Computed values

When the gas-phase ion-pair formation e⁻ + SeCl(OiPr) → SeCl⁻ + OiPr⁺ (rearranged) + e⁻ is calculated with CCSD(T)//ωB97X-D3(BJ) (remark: not checked against measurements), the thermochemical threshold E_th(0 K) is 5.73 eV.
When the gas-phase reaction SiH2(AsH3) → SiH2 + AsH3 is calculated with a collision-limit estimate on r2SCAN-D4//PBE0-D3(BJ) (remark: not checked against measurements; a species has a lower, rearranged form), the maximum possible log10 k∞ at 200 °C, k∞ in s⁻¹ is 6.1, the maximum possible log10 k∞ at 300 °C, k∞ in s⁻¹ is 7.9 and the maximum possible log10 k∞ at 400 °C, k∞ in s⁻¹ is 9.1.
We ran DD-PBE0 on N on O's site in amorphous In-Zn oxide (In:Zn = 5:1) (at an O site originally bonded to Zn at 1.87 Å, Zn at 1.91 Å, In at 2.03 Å) (remark: a learned potential made the glass; not checked against measurements, and a related check on crystals missed; one site in one model) and found that its energy of the oxygen vacancy filling reaction with half a molecule of N2 (defect charge 0 unfilled and -1 filled, Fermi level at the conduction band minimum, negative if favoured) is 1.52 eV and its energy of the oxygen vacancy filling reaction with half a molecule of N2 (defect charge +2 unfilled and -1 filled, Fermi level at the conduction band minimum, negative if favoured) is 1.34 eV.
When a Zn atom (bonded to 5 O; 3.97 Å from the defect) at an O vacancy (charge 0; the missing O was bonded to 2 In and 1 Ga; nearest metals In at 1.7 Å, In at 2.1 Å, Ga at 2.4 Å, Ga at 3.1 Å and Ga at 3.4 Å) in a-InGaZnO4 cooled at a rate of 270 × 10¹² K/s is calculated with r²SCAN (remark: not checked against measurements; a learned potential made the glass; the structure isn't a minimum in HSE06; with the core hole its sign may differ), the initial-state contribution to the Zn 1s binding energy shift from the average over Zn atoms in the defect-free film is 0.37 eV and the initial-state Zn 1s core-level shift (CLS) from the same atom's binding energy in the pristine structure is -0.04 eV.